Calculated properties

Ca2ZnTe3 (space group Immm)
functional: PBEsol
remark: doubtful
mean electronic dielectric constant ε∞: 10.13
isotropically averaged refractive index n(λ → ∞): 3.183

SnCdZnSe3 (space group Imm2)
functional: PBEsol
remark: doubtful
mean electronic dielectric constant ε∞: 9.436
isotropically averaged refractive index n(λ → ∞): 3.072

Au2In2S3Te (space group C2)
functional: PBEsol
remark: doubtful
mean electronic dielectric constant ε∞: 10.31
isotropically averaged refractive index n(λ → ∞): 3.212

KNa2P (space group R3m)
functional: HLE16
remark: doubtful
mean electronic dielectric constant ε∞: 4.717
isotropically averaged refractive index n(λ → ∞): 2.172

RbMgBiCl6 (space group P312)
functional: AK13
mean electronic dielectric constant ε∞: 2.476
strong-absorption onset (α = 10 μm⁻¹): 4.896 eV
power reflection coefficient at 589 nm: 6.817 %
n at 589 nm: 1.707
extinction coefficient κ (λ = 589 nm): 0.000
n at 193 nm: 1.596

CdS (space group P63mc)
functional: PBEsol
remark: doubtful
mean electronic dielectric constant ε∞: 6.376
isotropically averaged refractive index n(λ → ∞): 2.525
expt.: CdS (phase not stated): refractive index = 2.5 (average over directions); CdS (wurtzite, P63mc): electronic permittivity = 5.32 (298 K)

B6NP5 (space group Pmm2)
functional: PBEsol
remark: doubtful
mean electronic dielectric constant ε∞: 9.227
isotropically averaged refractive index n(λ → ∞): 3.038

Tl2CdSiS4 (space group I-42m)
functional: PBEsol
remark: doubtful
mean electronic dielectric constant ε∞: 7.986
isotropically averaged refractive index n(λ → ∞): 2.826

Ba2ZrPbO6 (space group P4/mmm)
functional: PBEsol
remark: doubtful
mean electronic dielectric constant ε∞: 5.646
isotropically averaged refractive index n(λ → ∞): 2.376

BeCd3SeTe3 (space group Amm2)
functional: PBEsol
remark: doubtful
mean electronic dielectric constant ε∞: 8.414
isotropically averaged refractive index n(λ → ∞): 2.901

CdSr2O3 (space group C2/c)
functional: PBEsol
mean electronic dielectric constant ε∞: 4.660
isotropically averaged refractive index n(λ → ∞): 2.159

HfSi3C4 (space group P-43m), Imm2 order with 50% unlike pairs
functional: AK13
mean electronic dielectric constant ε∞: 8.348
strong-absorption onset (α = 10 μm⁻¹): 3.326 eV
power reflection coefficient at 589 nm: 25.97 %
n at 589 nm: 3.078
extinction coefficient κ (λ = 589 nm): 0.000
n at 193 nm: 2.916